## a-InGaZnO4 (low density, 5.53 g/cc), O atom (bonded to 1 In and 2 Ga; 2.96 Å from the defect) at interstitial H (charge -1; as a hydroxyl; nearest metals In at 2.5 Å, Ga at 2.5 Å, Ga at 2.6 Å, Zn at 2.6 Å and In at 3.1 Å)
r2SCAN results
remark: not checked against measurements; a learned potential made the glass; metals trap two of the electrons, and in HSE06 such forms are almost never as stable as charge +1; includes a lasting rearrangement of the glass; without the cell's charged background, about 0.2 eV higher per unit of positive charge; with the core hole its sign may differ
initial-state O 1s core-level binding energy shift relative to the O average in the defect-free film: 0.13 eV
ΔE_B(O 1s, initial state) with respect to the same site in the defect-free cell: 0.38 eV

## a-InGaZnO (In:Ga:Zn = 1:3:2), O atom (bonded to 3 Ga; 2.82 Å from the defect) at an O vacancy holding one H (charge +1; as H on metal; the missing O was bonded to 2 Ga and 1 Zn; nearest metals Ga at 1.7 Å, Zn at 1.9 Å, Ga at 2.1 Å, Ga at 2.9 Å and In at 3.5 Å)
r2SCAN results
remark: not checked against measurements; a learned potential made the glass; without the cell's charged background, about 0.2 eV higher per unit of positive charge; with the core hole its sign may differ
initial-state O 1s core-level binding energy shift relative to the O average in the defect-free film: 0.21 eV
ΔE_B(O 1s, initial state) with respect to the same site in the defect-free cell: -0.15 eV

## a-GaZnO (Ga:Zn = 1:5), O atom (bonded to 2 Ga and 1 Zn; 2.91 Å from the defect) at an O vacancy (charge 0; the missing O was bonded to 2 Ga and 1 Zn; nearest metals Ga at 1.4 Å, Ga at 1.6 Å, Zn at 1.7 Å, Zn at 3.3 Å and Zn at 3.4 Å)
r2SCAN results
remark: not checked against measurements; a learned potential made the glass; with the core hole its sign may differ
initial-state O 1s core-level binding energy shift relative to the O average in the defect-free film: -0.01 eV
ΔE_B(O 1s, initial state) with respect to the same site in the defect-free cell: -0.03 eV

## a-InZnO (In:Zn = 1:2), O atom (bonded to 2 In and 2 Zn; 3.27 Å from the defect) at an O vacancy (charge 0; the missing O was bonded to 2 In and 2 Zn; nearest metals In at 2.0 Å, Zn at 2.0 Å, Zn at 2.1 Å, In at 2.4 Å and Zn at 3.4 Å)
r2SCAN results
remark: not checked against measurements; a learned potential made the glass; it may ionize in a larger cell; with the core hole its sign may differ
initial-state O 1s core-level binding energy shift relative to the O average in the defect-free film: 0.39 eV
ΔE_B(O 1s, initial state) with respect to the same site in the defect-free cell: 0.04 eV

## amorphous In2O3, O atom (bonded to 4 In; 2.72 Å from the defect) at an O vacancy (charge +2; the missing O was bonded to 4 In; nearest metals In at 2.3 Å, In at 2.5 Å, In at 2.5 Å, In at 2.6 Å and In at 3.1 Å)
r2SCAN results
remark: not checked against measurements; a learned potential made the glass; without the cell's charged background, about 0.2 eV higher per unit of positive charge; with the core hole its sign may differ
initial-state O 1s core-level binding energy shift relative to the O average in the defect-free film: 0.47 eV
ΔE_B(O 1s, initial state) with respect to the same site in the defect-free cell: 0.40 eV

## a-InGaZnO (In:Ga:Zn = 2:1:3), O atom (bonded to 1 In and 3 Zn; 3.20 Å from the defect) at an O vacancy (charge 0; the missing O was bonded to 1 In and 2 Zn; nearest metals In at 1.2 Å, Zn at 2.3 Å, Zn at 2.4 Å, In at 3.0 Å and Zn at 3.1 Å)
r2SCAN results
remark: not checked against measurements; a learned potential made the glass; includes a lasting rearrangement of the glass; with the core hole its sign may differ
initial-state O 1s core-level binding energy shift relative to the O average in the defect-free film: -0.03 eV
ΔE_B(O 1s, initial state) with respect to the same site in the defect-free cell: -0.01 eV

## a-InGaZnO (In:Ga:Zn = 4:2:3), O atom (bonded to 2 In, 1 Ga and 1 Zn; 2.54 Å from the defect) at an O vacancy holding one H (charge -1; as H on metal; the missing O was bonded to 1 In, 1 Ga and 2 Zn; nearest metals Zn at 1.6 Å, In at 2.0 Å, In at 2.2 Å, Zn at 2.3 Å and Ga at 3.0 Å)
r2SCAN results
remark: not checked against measurements; a learned potential made the glass; it may ionize in a larger cell; metals trap two of the electrons, and in HSE06 such forms are almost never as stable as charge +1; without the cell's charged background, about 0.2 eV higher per unit of positive charge; with the core hole its sign may differ
initial-state O 1s core-level binding energy shift relative to the O average in the defect-free film: 0.23 eV
ΔE_B(O 1s, initial state) with respect to the same site in the defect-free cell: 0.32 eV

## a-InGaZnO (In:Ga:Zn = 3:1:2), O atom (neighbours Zn at 1.93 Å (which has 5 O), In at 2.10 Å (6 O), In at 2.16 Å (5 O), In at 2.21 Å (5 O)), pristine structure from quench run 3
r2SCAN results
remark: not checked against measurements; a learned potential made the glass
initial-state O 1s core-level binding energy shift relative to the O average in the defect-free film: -0.30 eV

## a-InGaZnO (In:Ga:Zn = 5:1:6), O atom (bonded to 1 In and 2 Zn; 3.20 Å from the defect) at interstitial H (charge -1; as a hydroxyl; nearest metals Zn at 2.4 Å, Ga at 2.5 Å, Zn at 2.6 Å, In at 2.8 Å and In at 3.0 Å)
r2SCAN results
remark: not checked against measurements; a learned potential made the glass; it may ionize in a larger cell; metals trap two of the electrons, and in HSE06 such forms are almost never as stable as charge +1; without the cell's charged background, about 0.2 eV higher per unit of positive charge; with the core hole its sign may differ
initial-state O 1s core-level binding energy shift relative to the O average in the defect-free film: -0.23 eV
ΔE_B(O 1s, initial state) with respect to the same site in the defect-free cell: -0.10 eV

## a-InZnO (In:Zn = 1:1), O atom (neighbours Zn at 2.04 Å (which has 4 O), Zn at 2.07 Å (4 O), In at 2.15 Å (5 O), In at 2.21 Å (6 O); 2.74 Å from the defect) at an O vacancy (charge 0; the missing O was bonded to 2 In and 2 Zn; nearest metals Zn at 1.6 Å, In at 2.0 Å, Zn at 2.1 Å, In at 2.3 Å and Zn at 3.4 Å)
r2SCAN results
remark: not checked against measurements; a learned potential made the glass; it may ionize in a larger cell; with the core hole its sign may differ
initial-state O 1s core-level binding energy shift relative to the O average in the defect-free film: 0.04 eV
ΔE_B(O 1s, initial state) with respect to the same site in the defect-free cell: 0.28 eV

## a-InZnO (In:Zn = 2:1), O atom (bonded to 1 In and 3 Zn; 3.99 Å from the defect) at interstitial H (charge -1; as a hydroxyl; nearest metals In at 2.6 Å, Zn at 2.7 Å, In at 2.7 Å, In at 2.7 Å and Zn at 2.8 Å)
r2SCAN results
remark: not checked against measurements; a learned potential made the glass; it may ionize in a larger cell; metals trap two of the electrons, and in HSE06 such forms are almost never as stable as charge +1; without the cell's charged background, about 0.2 eV higher per unit of positive charge; with the core hole its sign may differ
initial-state O 1s core-level binding energy shift relative to the O average in the defect-free film: -0.27 eV
ΔE_B(O 1s, initial state) with respect to the same site in the defect-free cell: -0.03 eV

## amorphous In-Ga-Zn oxide (In:Ga:Zn = 3:1:1), O atom (bonded to 2 In and 2 Ga; 2.35 Å from the defect) at interstitial H (charge -1; as H on metal; nearest metals Ga at 1.7 Å, In at 1.8 Å, Zn at 2.7 Å, In at 3.2 Å and In at 3.3 Å)
r2SCAN results
remark: not checked against measurements; a learned potential made the glass; usually not the lowest form at this charge; without the cell's charged background, about 0.2 eV higher per unit of positive charge; with the core hole its sign may differ
initial-state O 1s core-level binding energy shift relative to the O average in the defect-free film: 0.28 eV
ΔE_B(O 1s, initial state) with respect to the same site in the defect-free cell: -0.36 eV